Ga5As3Se3 (Pmm2), at 300 K
functional: r²SCAN+rVV10
50% quantile of the κL-weighted phonon frequency distribution for a 100 nm grain size: 65 1/cm
90% quantile of the κL-weighted phonon frequency distribution for a 100 nm grain size: 139 1/cm

MnP2O7 (P21), at 600 K
functional: r²SCAN+U
50% quantile of the κL-weighted phonon frequency distribution for a 100 nm grain size: 95 1/cm
90% quantile of the κL-weighted phonon frequency distribution for a 100 nm grain size: 345 1/cm